Crystal	Symmetry	Case	Method	Remark	Result
NbIrSe4	Pmn21	-	HSE06 hybrid DFT	-	calculated monolayer energy gap 0.61 eV
Ag2GeTe3	Cc, no. 9	(11-1) slab, outermost layer half a plane of Ag, subsurface Te	r²SCAN+rVV10	-	WF 5.0 eV
spinel Ni2GeO4	-	-	r²SCAN+U	-	minimum germanium–oxygen bond distance d_min 1.78 Å; minimum nickel–oxygen bond distance d_min 2.06 Å
Ca3SbBO3	P63/mmc	B vacancy, in the growth that favours it most	r²SCAN with HSE06 band edges	further charges may be stable	formation energy with the Fermi level at midgap 5.45 eV
Ti3VC3	Cmcm	(010) surface, ending in V over Ti2C3	r2SCAN meta-GGA	-	isotropic surface stress f (tensile positive) 1.9 N/m
α-Al2O3	R-3c, no. 167	V(O) defect	r²SCAN with HSE06 band edges	-	number of singly occupied orbitals in the +2 charge state 0.00; number of singly occupied orbitals in the +1 charge state 1; number of singly occupied orbitals in the 0 charge state 0.00; number of singly occupied orbitals in the -1 charge state 1
MoSe0.743S1.257	R3m, no. 160	disordered solid solution	r²SCAN+rVV10	-	mean nearest-neighbor Mo–S bond distance 2.41 Å; mean nearest-neighbor Mo–Se bond distance 2.52 Å
hR3-CaSi2	-	Ga in dilute solid solution	r2SCAN meta-GGA	it replaces Si	solution energy E_sol at solute saturation 0.28 eV; solute relaxation volume 5.7 Å³ per solute atom; E_bind of the solute with its most strongly bound neighboring vacancy 0.18 eV